Computed values

ZnPt2Ni (I4/mmm) / DFT-r2SCAN / net spin moment: 0.3 μB per atom
CoLaN (Cmcm) / DFT-r2SCAN / net spin moment: 0.0 μB per atom